| Crystal | Case | Theory | Remark | Transition-state energy (relative to the separated reactants) [eV] | Activation barrier (from the adsorbed state) [eV] | Shift of the transition-state energy by the inhibitor (inhibited less uninhibited surface, each at its best site) [eV] | Reaction energy (from the separated reactants to the adsorbed products) [eV] |
|---|---|---|---|---|---|---|---|
| a-SiO2 (4.1 OH/nm²) | reaction O-H* + Ru(chd)(CO)3 → O-Ru(CO)3(chd·H)* (Ru(chd)(CO)3 = tricarbonyl(1,3-cyclohexadiene)ruthenium) at a full inhibitor layer of trimethoxy(propyl)silane (bound by Si(nPr)(OMe)3 + H* → SiC5H13O2* + CH4O; 2.8 per nm²), less one molecule per cell,, 1.45 nm² surface unit cell | HSE06-D3(BJ)//r2SCAN+rVV10 | not checked against measurements; one patch of a glass that a learned potential made; the slab has a lower form | 1.08 | 1.85 | 1.22 | 0.86 |